HfV2Ru5Ge2(0001) slab (#166) by RPBE (remark: on the Hf side of (0001), with the saddle 0.32 eV below the gas) -> RPBE energy barrier for dissociative chemisorption of N2(g) 0.00 eV
ErRuSi (Pnma), (101) surface by RPBE (remark: on (101), nearest to Ru and Si) -> RPBE energy barrier for dissociative chemisorption of N2(g) 0.50 eV, RPBE activation energy for N2* dissociation 1.29 eV, N2 dissociation TS energy (RPBE) 0.50 eV, RPBE dissociative adsorption energy of N2 (adjacent fragments) -0.79 eV
ScOsSi (P-62m), (11-21) surface by RPBE (remark: on the ScSi side of (11−21), nearest to Os and Si) -> RPBE energy barrier for dissociative chemisorption of N2(g) 0.44 eV, RPBE activation energy for N2* dissociation 0.85 eV, N2 dissociation TS energy (RPBE) 0.44 eV
ScRuP(11-21) slab (#189) by RPBE -> RPBE energy barrier for dissociative chemisorption of N2(g) 1.26 eV, RPBE activation energy for N2* dissociation 1.53 eV, N2 dissociation TS energy (RPBE) 1.26 eV, RPBE molecular adsorption energy of N2 -0.28 eV, RPBE dissociative adsorption energy of N2 (adjacent fragments) 0.72 eV
Li3Ca3Zn2P2 (R3m), (0001) surface by RPBE -> RPBE energy barrier for dissociative chemisorption of N2(g) 1.22 eV, RPBE activation energy for N2* dissociation 1.41 eV, N2 dissociation TS energy (RPBE) 1.22 eV, RPBE molecular adsorption energy of N2 -0.19 eV, RPBE dissociative adsorption energy of N2 (adjacent fragments) -0.42 eV
SmOs2B2 (Fddd), (111) surface by RPBE -> RPBE energy barrier for dissociative chemisorption of N2(g) 0.37 eV, RPBE activation energy for N2* dissociation 1.43 eV, N2 dissociation TS energy (RPBE) 0.37 eV, RPBE molecular adsorption energy of N2 -1.06 eV, RPBE dissociative adsorption energy of N2 (adjacent fragments) -0.90 eV
Dy2Ni2Sn(112) slab (#71) by RPBE -> RPBE energy barrier for dissociative chemisorption of N2(g) 1.01 eV, RPBE activation energy for N2* dissociation 1.17 eV, N2 dissociation TS energy (RPBE) 1.01 eV, RPBE molecular adsorption energy of N2 -0.17 eV, RPBE dissociative adsorption energy of N2 (adjacent fragments) -0.31 eV
LaRuSi (P4/nmm), (001) surface by RPBE -> RPBE energy barrier for dissociative chemisorption of N2(g) 0.71 eV, N2 dissociation TS energy (RPBE) 0.71 eV, RPBE molecular adsorption energy of N2 -0.39 eV
La2Rh2Ga(11-1) slab (#15) by RPBE (remark: on (11−1), nearest to La and Rh) -> RPBE energy barrier for dissociative chemisorption of N2(g) 0.26 eV, RPBE activation energy for N2* dissociation 0.99 eV, N2 dissociation TS energy (RPBE) 0.26 eV
LiMgHfPd(001) slab (#129) by RPBE -> RPBE energy barrier for dissociative chemisorption of N2(g) 1.12 eV, RPBE activation energy for N2* dissociation 1.57 eV, N2 dissociation TS energy (RPBE) 1.12 eV, RPBE molecular adsorption energy of N2 -0.45 eV
ScCoNi(101) slab (#74) by RPBE (remark: on (101), nearest to Ni and Sc) -> RPBE energy barrier for dissociative chemisorption of N2(g) 0.21 eV
Ca2SmIr2 (C2/m), (001) surface by RPBE (remark: on (001), nearest to Ir) -> RPBE energy barrier for dissociative chemisorption of N2(g) 0.52 eV, RPBE activation energy for N2* dissociation 1.36 eV, N2 dissociation TS energy (RPBE) 0.52 eV, RPBE dissociative adsorption energy of N2 (adjacent fragments) -0.57 eV